Calculated properties

Within DFT-r2SCAN, Vac(Zn)[0] in NiRhCuZn (space group F-43m) (Zn-rich) is found to have a formation energy of 1.40 eV.
a hcp Y(10-10) slab (space group P6₃/mmc) (top layer Y, then Y) was studied in DFT-r2SCAN, where its surface energy equals 1.09 J/m².
an omega-phase FeCu₂Al₇(100) slab (top layer Cu, then 2 Al) was studied in DFT-r2SCAN, where its tensile surface stress averaged over directions equals 1.2 N/m.
Within DFT-HSE06, Br(Se) in YAgSe₂ (space group P2₁2₁2₁) (site 4a at 0.23 0.59 0.73) is found to have a transition level above valence band (+1/0) of 2.01 eV and a transition level below conduction band (+1/0) of 0.05 eV.